{"formula": "bare monoclinic HfO2(-111)", "case": "Hf atom (in Cl3Hf; bonded to 3 Cl, and to 2 O of the surface) of the adsorbed product of the step HfCl4 → HfCl3* + Cl*, coverage 0.76 per nm²", "xc": "PBEsol ΔSCF on r²SCAN+rVV10 geometries", "remark": "its lab check passed, but had no case like this; its calibration, in a metal, may not carry over; the product may have lower forms; less sure for a transition metal in a compound", "Hf 4f7/2 XPS binding energy referred to the vacuum level of the surface before adsorption and calibrated to a single measured peak [eV]": 21.85}